When Zr3ScSb2 (space group P4/nmm) is calculated with r²SCAN, the average volume per atom is 23 Å³/atom. We ran r²SCAN on the (001) surface of HoRh2Si2 (space group I4/mmm) and found that its electron work function is 2.9 eV.